First-principles data

Q: What does hybrid DFT (HSE06) give for NaLiBeS2 [No. 46]?
A: The calculated E_g is 5.1 eV.

Q: What does hybrid DFT (HSE06) give for In2GaAlAs4 [No. 6]?
A: The calculated E_g is 0.8 eV.

Q: What does LDA (VWN) give for copper dialuminide [No. 63] (lattice fixed to that of RhAl2)?
A: The calculated E_g is 0.0 eV.
When unstrained CuAl2 (CuAl2 type, I4/mcm) is measured, the band gap is 0 eV (a metal, no gap).

Task: estimate the PBEsol+SOC result for NaAg2ScCl6 [No. 148].
Answer: calculated E_g 2.8 eV

Q: What does optPBE-vdW give for TiZr3Mo2C3 [No. 156]?
A: The calculated E_g is 0.0 eV.

Task: estimate the DD-r2SCANH result for MgZn7O8 [No. 156] (+1.5% (0001) biaxial strain).
Answer: calculated E_g 3.8 eV

Q: What does vdW-DF2 give for Cu3Au-type Pd3Sn?
A: The calculated E_g is 0.0 eV.

Q: What does DFT (r2SCAN) give for BAl3N3P [Amm2]?
A: The calculated E_g is 1.2 eV.

Q: What does HSEsol give for NbTaAl [No. 74] (lattice fixed to that of NbWAl)?
A: The calculated E_g is 0.0 eV.

Task: estimate the GW (G0W0 from HSE06) result for BaMg2As2O8 [R-3].
Answer: calculated E_g 7.2 eV

Task: estimate the hybrid DFT (HSE06) result for Ga3AlPAs3 [No. 160].
Answer: calculated E_g 1.8 eV

Q: What does hybrid DFT (HSE06) give for ZrPtCoAl [No. 216] (remark: not the ground state)?
A: The calculated E_g is 0.0 eV.